Computed values

the reaction NiCl2* + Si* → NiCl* + SiCl* on Ni-terminated δ-Ni2Si(100) (axes b < a < c)
functional: harmonic transition-state theory on rev-vdW-DF2
remark: this method missed its lab check on barriers; the surface itself rearranges; the saddle is only one stage's, and another may be higher; DFT didn't follow the whole path
log10 of the forward rate constant in s⁻¹ (200 °C, per site at unit coverages): 10.1
log10 of the forward rate constant in s⁻¹ (300 °C, per site at unit coverages): 10.5
log10 of the forward rate constant in s⁻¹ (400 °C, per site at unit coverages): 10.8

reaction Ru(PhEt)* → Ru(cyclo[C(CH2CH2)CHCHCHCHCH])* + H* on Ru(10-15), PhEt: ethylbenzene
functional: harmonic transition-state theory on RPBE//rev-vdW-DF2
log10 of the forward rate constant in s⁻¹ (200 °C): 9.3
log10 of the forward rate constant in s⁻¹ (300 °C): 9.9
log10 of the forward rate constant in s⁻¹ (400 °C): 10.3
log10 of the backward rate constant in s⁻¹ (300 °C, per site at unit coverages): 6.2

reaction MoF5* + Si* → MoF4* + SiF* on Si-terminated tetragonal MoSi2(112)
functional: harmonic transition-state theory on optB88-vdW//rev-vdW-DF2
remark: the same calculation in rev-vdW-DF2 missed its lab check on barriers; further bonds break past the saddle
log10 of the forward rate constant in s⁻¹ (200 °C, per site at unit coverages): 7.3
log10 of the forward rate constant in s⁻¹ (300 °C, per site at unit coverages): 8.3
log10 of the forward rate constant in s⁻¹ (400 °C, per site at unit coverages): 9.1

the reaction CH3N(C)CH2CN(CH2)CH3* → CH3N(C)CH2CN(CH)CH3* + H* on Ni(111)
functional: harmonic transition-state theory on r2SCAN+rVV10//rev-vdW-DF2
remark: the same calculation in rev-vdW-DF2 missed its lab check on barriers
log10 of the forward rate constant in s⁻¹ (200 °C): 9.2
log10 of the forward rate constant in s⁻¹ (300 °C): 10.0
log10 of the forward rate constant in s⁻¹ (400 °C): 10.5
log10 of the backward rate constant in s⁻¹ (300 °C, per site at unit coverages): 7.7

the reaction cyclo[CH(SiCl3)CHCHCHCH]* → cyclo[CH(SiCl2)CHCHCHCH]* + Cl* on Co/Si-terminated CoSi(100)
functional: harmonic transition-state theory on optB88-vdW//rev-vdW-DF2
remark: the same calculation in rev-vdW-DF2 missed its lab check on barriers; DFT didn't follow the whole path
log10 of the forward rate constant in s⁻¹ (200 °C): 4.1
log10 of the forward rate constant in s⁻¹ (300 °C): 5.5
log10 of the forward rate constant in s⁻¹ (400 °C): 6.5
log10 of the backward rate constant in s⁻¹ (300 °C, per site at unit coverages): -3.7
log10 of the reaction probability per collision from the gas (300 °C): -0.2

cyclo[CH2CH2CH2CH2CHCH]* → cyclo[CH2CH2CH2CHCHCH]* + H* on Mo(110)
functional: harmonic transition-state theory on rev-vdW-DF2
remark: this method missed its lab check on barriers
log10 of the forward rate constant in s⁻¹ (200 °C): 11.9
log10 of the forward rate constant in s⁻¹ (300 °C): 12.1
log10 of the forward rate constant in s⁻¹ (400 °C): 12.2
log10 of the backward rate constant in s⁻¹ (300 °C, per site at unit coverages): 6.3
log10 of the reaction probability per collision from the gas (300 °C): 0.0

dissociation of cyclo[CH2CH2CH2CHCH2CH2CHCH]* into COD* and H* on the Ir(211) surface, cod: 1,5-cyclooctadiene
functional: harmonic transition-state theory on RPBE//rev-vdW-DF2
log10 of the forward rate constant in s⁻¹ (200 °C): 11.0
log10 of the forward rate constant in s⁻¹ (300 °C): 11.3
log10 of the forward rate constant in s⁻¹ (400 °C): 11.6
log10 of the backward rate constant in s⁻¹ (300 °C, per site at unit coverages): 4.5

elementary step Ta(NH2)(HI)(ad) → Ta(NH2)(ad) + HI(ad) on ε-TaN(10-11) terminated by N atoms
functional: harmonic transition-state theory on rev-vdW-DF2
remark: this method missed its lab check on barriers
log10 of the forward rate constant in s⁻¹ (200 °C): 10.0
log10 of the forward rate constant in s⁻¹ (300 °C): 10.6
log10 of the forward rate constant in s⁻¹ (400 °C): 11.1
log10 of the backward rate constant in s⁻¹ (300 °C, per site at unit coverages): 9.4

Si3H8(ad) + F(ad) → SiH3SiH2SiH2(ad) + HF(ad) on RhSi(011) (MnP prototype, Si termination, b < a < c)
functional: harmonic transition-state theory on optB88-vdW//rev-vdW-DF2
remark: the same calculation in rev-vdW-DF2 missed its lab check on barriers; only an estimate, as no saddle converged
log10 of the forward rate constant in s⁻¹ (200 °C, per site at unit coverages): -2.3
log10 of the forward rate constant in s⁻¹ (300 °C, per site at unit coverages): 0.6
log10 of the forward rate constant in s⁻¹ (400 °C, per site at unit coverages): 2.5
log10 of the backward rate constant in s⁻¹ (300 °C, per site at unit coverages): 4.3

CHOH(ads) → CH(ads) + OH(ads) on mixed-terminated (Si/Ti) Ti5Si3(0001)
functional: harmonic transition-state theory on rev-vdW-DF2
remark: this method missed its lab check on barriers; the program warned about an electronic state
log10 of the forward rate constant in s⁻¹ (200 °C): 12.3
log10 of the forward rate constant in s⁻¹ (300 °C): 12.4
log10 of the forward rate constant in s⁻¹ (400 °C): 12.6
log10 of the backward rate constant in s⁻¹ (300 °C, per site at unit coverages): -9.5

surface reaction CH3NH_ads → CH3N_ads + H_ads on TiN(100), N/Ti termination
functional: harmonic transition-state theory on RPBE//rev-vdW-DF2
log10 of the forward rate constant in s⁻¹ (200 °C): -1.0
log10 of the forward rate constant in s⁻¹ (300 °C): 1.4
log10 of the forward rate constant in s⁻¹ (400 °C): 3.2
log10 of the backward rate constant in s⁻¹ (300 °C, per site at unit coverages): 6.9

reaction CH2C* → CHC* + H* on Si-terminated ZrSi2(021) (axes c < a < b)
functional: harmonic transition-state theory on RPBE//rev-vdW-DF2
log10 of the forward rate constant in s⁻¹ (200 °C): 3.0
log10 of the forward rate constant in s⁻¹ (300 °C): 4.7
log10 of the forward rate constant in s⁻¹ (400 °C): 5.9
log10 of the backward rate constant in s⁻¹ (300 °C, per site at unit coverages): 4.5

Mo(NH2)F4* dissociation to Mo(NH2)F3* and F* on the Mo/N termination of β-Mo2N(001)
functional: harmonic transition-state theory on optB88-vdW//rev-vdW-DF2
remark: the same calculation in rev-vdW-DF2 missed its lab check on barriers
log10 of the forward rate constant in s⁻¹ (200 °C): 4.9
log10 of the forward rate constant in s⁻¹ (300 °C): 6.4
log10 of the forward rate constant in s⁻¹ (400 °C): 7.4
log10 of the backward rate constant in s⁻¹ (300 °C, per site at unit coverages): 3.3

surface reaction RhCl(PF3)2(ads) + Zn(ads) → Rh(PF3)2(ads) + ZnCl(ads) on Rh(111)
functional: harmonic transition-state theory on optB88-vdW//rev-vdW-DF2
remark: the same calculation in rev-vdW-DF2 missed its lab check on barriers; the saddle is only one stage's, and another may be higher; DFT didn't follow the whole path
log10 of the forward rate constant in s⁻¹ (200 °C, per site at unit coverages): 12.4
log10 of the forward rate constant in s⁻¹ (300 °C, per site at unit coverages): 12.4
log10 of the forward rate constant in s⁻¹ (400 °C, per site at unit coverages): 12.5
log10 of the backward rate constant in s⁻¹ (300 °C, per site at unit coverages): 12.3

reaction cyclo[CH2CH2CHCHCH]* → CpH* + H* on Al-terminated θ-CuAl2(001)
functional: harmonic transition-state theory on r2SCAN+rVV10//rev-vdW-DF2
remark: the same calculation in rev-vdW-DF2 missed its lab check on barriers
log10 of the forward rate constant in s⁻¹ (200 °C): 2.5
log10 of the forward rate constant in s⁻¹ (300 °C): 4.3
log10 of the forward rate constant in s⁻¹ (400 °C): 5.6
log10 of the backward rate constant in s⁻¹ (300 °C, per site at unit coverages): 6.3

reaction SiH3SiH2* → SiH3* + SiH2* on Si/Ti-terminated C54-TiSi2(131) (axes a < b < c)
functional: harmonic transition-state theory on rev-vdW-DF2
remark: this method missed its lab check on barriers; an adsorbate has partly split
log10 of the forward rate constant in s⁻¹ (200 °C): 12.1
log10 of the forward rate constant in s⁻¹ (300 °C): 12.2
log10 of the forward rate constant in s⁻¹ (400 °C): 12.3

the reaction CoO(iPr-amd)* → Co(iPr-amd)* + O* on Co(0001), iPr-amd: N,N'-diisopropylacetamidinate
functional: harmonic transition-state theory on RPBE//rev-vdW-DF2
remark: the saddle has no imaginary mode on a rigid slab; the barrier may be far too high, as the path may not begin at the reactant's lowest pose
log10 of the forward rate constant in s⁻¹ (200 °C): 1.1
log10 of the forward rate constant in s⁻¹ (300 °C): 3.1
log10 of the forward rate constant in s⁻¹ (400 °C): 4.5
log10 of the backward rate constant in s⁻¹ (300 °C, per site at unit coverages): 4.2

fragmentation of surface-bound SiIN(C(CH3)(NCH(CH3)2))(CH(CH3)2) into the adsorbates N,N'-diisopropylacetamidinate and SiI on the nickel/silicon-terminated (111) face of NiSi, iPr-amd: N,N'-diisopropylacetamidinate
functional: harmonic transition-state theory on RPBE//rev-vdW-DF2
remark: the surface itself rearranges; the saddle has no imaginary mode on a rigid slab; the saddle is mainly another motion than the bond's breaking
log10 of the forward rate constant in s⁻¹ (200 °C): 12.6
log10 of the forward rate constant in s⁻¹ (300 °C): 12.6
log10 of the forward rate constant in s⁻¹ (400 °C): 12.7

reaction Sc(cyclo[C(CH2)CHCHCHCH])(MeCp)* → Sc(MeCp)* + cyclo[C(CH2)CHCHCHCH]* on Al/Sc-terminated Al3Sc(111)
functional: harmonic transition-state theory on r2SCAN+rVV10//rev-vdW-DF2
remark: the same calculation in rev-vdW-DF2 missed its lab check on barriers; DFT didn't follow the whole path
log10 of the forward rate constant in s⁻¹ (200 °C): 5.0
log10 of the forward rate constant in s⁻¹ (300 °C): 6.4
log10 of the forward rate constant in s⁻¹ (400 °C): 7.3
log10 of the backward rate constant in s⁻¹ (300 °C, per site at unit coverages): 5.1

WO2F2(a) → WOF2(a) + O(a) on the W(110) facet
functional: harmonic transition-state theory on optB88-vdW//rev-vdW-DF2
remark: the same calculation in rev-vdW-DF2 missed its lab check on barriers
log10 of the forward rate constant in s⁻¹ (200 °C): 10.1
log10 of the forward rate constant in s⁻¹ (300 °C): 10.6
log10 of the forward rate constant in s⁻¹ (400 °C): 10.9
log10 of the backward rate constant in s⁻¹ (300 °C, per site at unit coverages): 5.6
log10 of the reaction probability per collision from the gas (300 °C): 0.0

cleavage of bromine from surface-bound Al(CH3)2Br, with Al(CH3)2 and Br both staying adsorbed, on Al3Ta(110) terminated by aluminum
functional: harmonic transition-state theory on RPBE//rev-vdW-DF2
log10 of the forward rate constant in s⁻¹ (200 °C): 8.3
log10 of the forward rate constant in s⁻¹ (300 °C): 9.0
log10 of the forward rate constant in s⁻¹ (400 °C): 9.5
log10 of the backward rate constant in s⁻¹ (300 °C, per site at unit coverages): 10.1
log10 of the reaction probability per collision from the gas (300 °C): -3.9

the reaction HCHO* → HCO* + H* on Si-terminated IrSi(011) (axes b < a < c)
functional: harmonic transition-state theory on optB88-vdW//rev-vdW-DF2
remark: the same calculation in rev-vdW-DF2 missed its lab check on barriers
log10 of the forward rate constant in s⁻¹ (200 °C): 6.6
log10 of the forward rate constant in s⁻¹ (300 °C): 7.7
log10 of the forward rate constant in s⁻¹ (400 °C): 8.5
log10 of the backward rate constant in s⁻¹ (300 °C, per site at unit coverages): 8.5
log10 of the reaction probability per collision from the gas (300 °C): 0.0

cleavage of chlorine from surface-bound CH3Cl, with CH3 and Cl both staying adsorbed, on NiSi2(111) terminated by silicon
functional: harmonic transition-state theory on r2SCAN+rVV10//rev-vdW-DF2
remark: the same calculation in rev-vdW-DF2 missed its lab check on barriers
log10 of the forward rate constant in s⁻¹ (200 °C): 3.0
log10 of the forward rate constant in s⁻¹ (300 °C): 4.5
log10 of the forward rate constant in s⁻¹ (400 °C): 5.6
log10 of the backward rate constant in s⁻¹ (300 °C, per site at unit coverages): -15.7
log10 of the reaction probability per collision from the gas (300 °C): -7.7

surface reaction CH3N(C)CH2CH2N(CH2)CH3_ads → CH3N(C)CH2CH2N(CH)CH3_ads + H_ads on NiAl(110), Al/Ni termination
functional: harmonic transition-state theory on r2SCAN+rVV10//rev-vdW-DF2
remark: the same calculation in rev-vdW-DF2 missed its lab check on barriers
log10 of the forward rate constant in s⁻¹ (200 °C): 6.3
log10 of the forward rate constant in s⁻¹ (300 °C): 7.5
log10 of the forward rate constant in s⁻¹ (400 °C): 8.2
log10 of the backward rate constant in s⁻¹ (300 °C, per site at unit coverages): 6.7